Calculated properties

TiCu (P4/mmm), on the lattice of MoCu
functional: DFT-PBE
net spin moment: 0.0 μB/atom

TiIn3N4 (Pm-3m)
functional: DFT-PBE
net spin moment: 0.1 μB/atom

Co2P (Fm-3m), in the unit cell of Ir2P
functional: DFT-r2SCAN
net spin moment: 0.0 μB/atom

FeSb (P63/mmc)
functional: LAK
remark: not the ground state
net spin moment: 1.4 μB/atom

CoSn (Pm-3m), on the lattice of CoGa
functional: DFT-PBEsol
net spin moment: 0.0 μB/atom